Calculated properties

Task: estimate the r²SCAN result for TiTaVB6 (space group P-6m2).
Answer: crystallographic density D<sub>x</sub> 7.46 g/cm³, formation energy with respect to competing phases 22 meV atom⁻¹, E<sub>coh</sub> 6.92 eV/atom and density of states at the Fermi level 0.33 per eV per atom

Task: estimate the r²SCAN+rVV10 result for La2CBr (space group R-3m).
Answer: crystallographic density D<sub>x</sub> 6.22 g/cm³, formation energy with respect to competing phases -37 meV atom⁻¹, E<sub>coh</sub> 5.53 eV/atom and density of states at the Fermi level 0.42 per eV per atom

Task: estimate the r²SCAN result for YHf<sub>6</sub>Ru<sub>4</sub>Al (space group P4/mmm, No. 123).
Answer: crystallographic density D<sub>x</sub> 11.68 g/cm³, formation energy with respect to competing phases 122 meV atom⁻¹, E<sub>coh</sub> 6.46 eV/atom and density of states at the Fermi level 0.42 per eV per atom

Task: estimate the r²SCAN result for AcCoSi (space group P2<sub>1</sub>3, No. 198).
Answer: crystallographic density D<sub>x</sub> 8.24 g/cm³, formation energy with respect to competing phases 32 meV atom⁻¹, E<sub>coh</sub> 4.82 eV/atom and density of states at the Fermi level 0.38 per eV per atom

Q: What does r²SCAN give for NiTa<sub>2</sub>N<sub>3</sub> (space group P6<sub>3</sub>/mcm, No. 193)?
A: The crystallographic density D<sub>x</sub> is 12.67 g/cm³, the formation energy with respect to competing phases is 206 meV atom⁻¹, the E<sub>coh</sub> is 6.69 eV/atom and the density of states at the Fermi level is 0.10 per eV per atom.

Task: estimate the r²SCAN result for ordered Sn<sub>0.875</sub>Ge<sub>0.125</sub>O<sub>2</sub> (space group Immm, No. 71).
Answer: crystallographic density D<sub>x</sub> 6.84 g/cm³, formation energy with respect to competing phases 20 meV atom⁻¹ and E<sub>coh</sub> 4.85 eV/atom

Q: What does r²SCAN give for Mo<sub>7</sub>C<sub>3</sub> (space group P6<sub>3</sub>, No. 173)?
A: The crystallographic density D<sub>x</sub> is 9.21 g/cm³, the formation energy with respect to competing phases is 31 meV atom⁻¹, the E<sub>coh</sub> is 6.31 eV/atom and the density of states at the Fermi level is 0.56 per eV per atom.

Q: What does r²SCAN give for Ba3O2Te (space group I4/mmm)?
A: The crystallographic density D<sub>x</sub> is 5.45 g/cm³, the formation energy with respect to competing phases is 30 meV atom⁻¹ and the E<sub>coh</sub> is 4.88 eV/atom.